Simulation summary

YNiCo in Imma / PBE / density of states N(E) averaged over approximately EF ± 0.4 eV: 0.956 states/eV per atom / spin polarisation near the Fermi level: -36.60 % / maximum local spin moment: 0.901 Bohr magnetons
rock-salt AlP in Fm-3m / LDA / density of states N(E) averaged over approximately EF ± 0.4 eV: 0.304 states/eV per atom
TiSnS2Te2 in P3m1 / rev-vdW-DF2 / density of states N(E) averaged over approximately EF ± 0.4 eV: 0.473 states/eV per atom
ZrWC in P3m1 / PBE / density of states N(E) averaged over approximately EF ± 0.4 eV: 0.566 states/eV per atom
NbWMo2C2Si2 in P3m1, m/n superlattice, m = 2, n = 2 / r2SCAN / density of states N(E) averaged over approximately EF ± 0.4 eV: 0.491 states/eV per atom
TaVC2 in Imm2 / revTPSS / density of states N(E) averaged over approximately EF ± 0.4 eV: 0.816 states/eV per atom
Sc2NbVSi4 in Pm, m/n superlattice, m = 2, n = 2 / optB88-vdW / density of states N(E) averaged over approximately EF ± 0.4 eV: 0.469 states/eV per atom
Yb2RbTlS2Se2 in R3m, m/n superlattice, m = 1, n = 1 / r2SCAN / density of states N(E) averaged over approximately EF ± 0.4 eV: 1.304 states/eV per atom
Cu / PBEsol / density of states N(E) averaged over approximately EF ± 0.4 eV: 0.311 states/eV per atom
TaAs2 in I4/mmm / r2SCAN / density of states N(E) averaged over approximately EF ± 0.4 eV: 0.439 states/eV per atom
SnSb in P6/mmm, 3 + 3 superlattice / PBEsol / density of states N(E) averaged over approximately EF ± 0.4 eV: 0.534 states/eV per atom
TiCrN2 in P4/mmm, m/n superlattice, m = 3, n = 3 / PBE (remark: not the ground state) / density of states N(E) averaged over approximately EF ± 0.4 eV: 0.576 states/eV per atom / spin polarisation near the Fermi level: 33.01 % / maximum local spin moment: 2.440 Bohr magnetons